[PBEsol] H6LuRbRu in No. 216: formation energy from the elements = -0.31 eV/atom
[r²SCAN+rVV10] Al2Lu6O in No. 225: formation energy from the elements = -0.88 eV/atom
[PBEsol] BePb3STe3 in No. 160: formation energy from the elements = -0.24 eV/atom
[PET-MAD-S 1.6+D3(BJ) (machine-learned potential)] AlAs8In7 in No. 216: formation energy from the elements = -0.39 eV/atom
[HSE06] Pb6SSeTe4 in No. 12: formation energy from the elements = -0.49 eV/atom
[PBEsol] GeMoN4Na2 in No. 82: formation energy from the elements = -0.38 eV/atom
[SCAN] anti-ReO3 Cu3N (remark: doubtful: it includes the strain energy of another functional's geometry): formation energy from the elements = 0.28 eV/atom; vs experiment: formation enthalpy = 74.4 kJ/mol (D0_9, 298.15 K)
[rVV10] Ga2PbSe2Sn in No. 160 (remark: doubtful: the cells may differ in a second way, such as a distortion that only some of them made, so their differences needn't come from the stated change): formation energy from the elements = -0.24 eV/atom
[WC] Cd2CsNaSb2 in No. 164: formation energy from the elements = -0.40 eV/atom
[MS2] CaPPt in No. 187 (remark: doubtful: it includes the strain energy of another functional's geometry): formation energy from the elements = -1.00 eV/atom
[r2SCAN] SrCuP in F-43m: formation energy from the elements = -0.48 eV/atom
[LDA] NbSi in No. 225 (remark: doubtful: it includes the strain energy of another functional's geometry): formation energy from the elements = -0.25 eV/atom
[AM05] MgS2Zn in No. 141: formation energy from the elements = -0.91 eV/atom
[PBEsol] AgBaGaSn2 in No. 119: formation energy from the elements = -0.43 eV/atom
[rev-vdW-DF2] Al2OS7W2 in No. 44 (remark: doubtful: it includes the strain energy of another functional's geometry): formation energy from the elements = -0.90 eV/atom
[r²SCAN+rVV10] HfInNY2 in No. 123: formation energy from the elements = -1.06 eV/atom
[r2SCAN] CuPd2V in No. 123: formation energy from the elements = -0.19 eV/atom
[SG4] Br4Cl2CsLiZr in No. 5 (remark: doubtful: it includes the strain energy of another functional's geometry): formation energy from the elements = -1.70 eV/atom
[RPA@r²SCAN] Hf2W in No. 139: formation energy from the elements = 0.17 eV/atom
[PBEsol] CaF6LiZn in No. 149: formation energy from the elements = -2.70 eV/atom
[SCAN+rVV10] Au2In2BiSb in P-4m2: formation energy from the elements = -0.17 eV/atom
[MACE-MPA-0 (machine-learned potential)] HgZnSe2 in Pna21: formation energy from the elements = -0.46 eV/atom
[PBEsol] Mo2V in No. 12: formation energy from the elements = -0.12 eV/atom
[r2SCAN] GeMgO8P2 in No. 12: formation energy from the elements = -2.44 eV/atom
[LDA] Al4As4InSb in No. 160: formation energy from the elements = -0.36 eV/atom
[MS1] AsGe5Nb3 in No. 5: formation energy from the elements = -0.43 eV/atom
[r²SCAN+D3(BJ)] HfSe2SnTe2 in No. 12 (remark: doubtful: it relaxed to a cell whose proportions differ from the given one's by over 8%): formation energy from the elements = -0.74 eV/atom
[PET-OMAD-S (machine-learned potential)] Ag3Pd in No. 221: formation energy from the elements = -0.04 eV/atom
[r2SCAN] MgPb4S5 in No. 166: formation energy from the elements = -0.85 eV/atom
[r2SCAN] Sr2SiGeO6 in P21: formation energy from the elements = -2.85 eV/atom
[PET-MAD-S 1.6 (machine-learned potential)] MgPd6Sr in No. 123: formation energy from the elements = -0.42 eV/atom
[LDA] AlMoRu in No. 107: formation energy from the elements = -0.37 eV/atom